Simulation summary

Boltzmann equation in r2SCAN run on LaNbO4 (space group I41/a) finished: fractional contribution of intermode tunnelling to κph at T = 300 K from the phonon Boltzmann equation in r2SCAN = 15.42 %, lattice thermal conductivity anisotropy ratio κ_max/κ_min at 300 K (BTE, r2SCAN) = 1.50, r2SCAN phonon thermal conductivity κph in the direction of poorest heat conduction at 300 K = 2.32 W/m·K, r2SCAN BTE mode-averaged phonon linewidth normalized by frequency at 300 K = 3.34 %, lattice thermal conductivity (κxx + κyy + κzz)/3 at 300 K (r2SCAN, BTE) = 2.87 W/m·K
r2SCAN run on Ba3Zn4 (space group Cmcm) finished: bulk modulus = 21 GPa
r2SCAN+rVV10 run on Ba3BiO (space group Pm-3m), (110) surface finished: work function = 2.56 eV
r2SCAN+rVV10 run on cubic Ag4(SO4)Te (space group P2_13) finished: bulk modulus = 54 GPa
rev-vdW-DF2 run on hexagonal Ir2B (space group P6_3/mmc) finished: average volume per atom = 11.9 Å3/atom
r2SCAN run on tetragonal ZnBeGe2N4 (space group I-4) finished: lattice thermal conductivity κa at 300 K from r2SCAN BTE calculations = 47.35 W/m·K, component of the lattice thermal conductivity tensor along b at 300 K (DFT-r2SCAN, BTE) = 47.35 W/m·K, κL,c(300 K) from DFT (r2SCAN) + phonon BTE = 57.70 W/m·K, phonon mean-free-path at a normalised accumulated thermal conductivity of 0.5 at 300 K (Peierls–Boltzmann equation, r²SCAN) = 203.4 nm, directionally averaged lattice thermal conductivity κl at 300 K for a monoisotopic composition (Peierls–Boltzmann equation, r2SCAN) = 59.97 W/m·K, fractional four-phonon contribution to the inverse lifetime of heat-carrying phonons at 300 K from Boltzmann transport theory at the r2SCAN level = 2.3 %
r2SCAN+rVV10 run on orthorhombic Sr2SnSe2S2 (space group Ama2) finished: computed Eg (direct) = 2.71 eV
Boltzmann equation in r2SCAN+rVV10 run on tetragonal ZrTe4 (space group P4/mcc) finished: fractional contribution of intermode tunnelling to κph at T = 300 K from the phonon Boltzmann equation in r2SCAN = 2.00 %, r2SCAN BTE mode-averaged phonon linewidth normalized by frequency at 300 K = 1.30 %
r2SCAN run on La3SnO (space group Pm-3m) finished: crystallographic density Dx = 7.07 g/cm3, energy above the convex hull of competing phases = -1 meV per atom, cohesive energy (E_coh) = 5.26 eV per atom, density of states at the Fermi energy = 0.91 per eV per atom
Boltzmann equation in the hybrid HSE06 run on trigonal InCrTeO6 (space group P-31c) (remark: without scattering by spins) finished: HSE06 Boltzmann-transport lattice thermal conductivity anisotropy (highest/lowest direction) at 300 K = 1.33, phonon thermal conductivity κph in the direction where it is lowest, from the Boltzmann equation with HSE06 at 300 K = 13.70 W/m·K, orientation-averaged phonon thermal conductivity at 300 K calculated with the HSE06 hybrid functional = 16.74 W/m·K
r2SCAN run on SmAlO3 (space group Pnma) (remark: without LO-TO splitting) finished: ω_max(Γ) = 760 cm^-1
r2SCAN run on cubic Zr3SnO8 (space group P-43m) finished: crystallographic density Dx = 6.41 g/cm3, energy above the convex hull of competing phases = 48 meV per atom, cohesive energy (E_coh) = 6.81 eV per atom
G0W0 from r2SCAN run on monoclinic zinc azide (space group C2) finished: hole complexity factor (G0W0) = 1.1, minimum directional hole effective mass (G₀W₀) = 1.77 m0, G₀W₀ quasiparticle hole mass in the direction of largest mass = 5.71 m0, assured hole complexity factor (G0W0) = 1.0, assured DOS mass md* for holes from G₀W₀ = 2.31 m0
HSE06 run on rhombohedral ordered ZnTe0.25S0.75 (space group R3m) finished: phonon thermal conductivity in the direction of highest conductivity at 300 K from HSE06 Boltzmann transport calculations = 11.76 W/m·K
r2SCAN run on triclinic NiAsO3 (space group P1) finished: maximum local moment m_max = 1.65 μ_B, net magnetization = 0.00 T, energy of the lowest non-ferromagnetic order relative to the ferromagnetic state = -15 meV per magnetic atom
r2SCAN run on half-Heusler MgCuSb, (331) facet finished: surface formation energy = 0.94 J/m^2
HSE06+D3 run on LiHgI3 (space group Cmc21) finished: formation enthalpy = -0.76 eV per atom
r2SCAN run on tetragonal Ti4MoCo3 (space group P4/mmm) (remark: the magnetic order is undecided) finished: maximum local moment m_max = 1.46 μ_B, net magnetization = 0.22 T, abs(P(EF)) = 28 %, energy of the lowest non-ferromagnetic order relative to the ferromagnetic state = 3 meV per magnetic atom
r2SCAN run on Co3Zn5 (space group Cmmm) finished: magnetic moment = 0.57 μB per atom
r2SCAN+U run on scheelite strontium tungstate finished: bulk modulus = 74 GPa [experiment: bulk modulus 64 GPa]
the Bethe-Salpeter equation (on r2SCAN's bands) run on thortveitite-type scandium pyrogermanate, gap: G0W0 finished: S1 exciton binding energy (BSE) = 1.177 eV, first bright exciton energy above S1 = 0.000 meV, E(first non-dark singlet) − E(S1) = 0.000 meV, total oscillator strength of the first bright excitonic transition = 0.33 per nm³, polarization-maximized oscillator strength of the lowest bright excitonic transition = 1.0 per nm³, energy of the lowest singlet exciton relative to the lowest triplet = 49.5 meV
rev-vdW-DF2 run on N2O (space group Pnma) finished: magnetic moment = 0.00 μB per atom
r2SCAN run on Sc6Ni2In (space group Immm), (110) surface, no spin finished: work function = 3.72 eV
PBEsol run on cubic Al3Se4 (space group P-43m) finished: formation enthalpy = -0.64 eV per atom
r2SCAN run on tetragonal Sc5Bi4Te (space group I4/m) finished: formation enthalpy = -0.94 eV per atom
r2SCAN run on cubic BiPdSe (space group P2_13) finished: shear modulus of elasticity = 31 GPa, Young modulus = 83 GPa
r2SCAN+rVV10 run on monoclinic ZnNb2SbTe3 (space group Pm) finished: magnetic moment = 0.00 μB per atom
an optimally tuned hybrid (PBE-based, with a spin-orbit correction) run on tetragonal CuHg2AlS4 (space group I-4) finished: computed direct–fundamental bandgap difference (optimally tuned hybrid functional) = 0.00 eV
r2SCAN run on hexagonal ScRu6P4 (space group P-6m2), wavelength: 633, thickness: 10 finished: plasma energy (minimum over polarisation directions) = 2.06 eV, second-largest principal plasma energy ħω_p as a fraction of the largest = 0.47, 633 nm reflectivity = 52 %, LSPR quality factor −ε′/ε″ (λ = 633 nm) = 0.00, CIELAB lightness = 78, a* (redness/greenness) = 0.00
r2SCAN+U+rVV10 run on orthorhombic nickel arsenate finished: crystallographic density Dx = 5.58 g/cm3, energy above the convex hull of competing phases = -20 meV per atom [experiment: Ni3(AsO4)2 (xanthiosite, P21/c): density 5.37 g/cm³ (measured specific gravity)]
HSE06 run on GeSiSe3 (space group C2/m) finished: computed band-gap energy = 1.56 eV
r2SCAN+rVV10 run on tetragonal ordered Mg0.5Cd0.5BeSe2 (space group I-42m) finished: bulk modulus = 64 GPa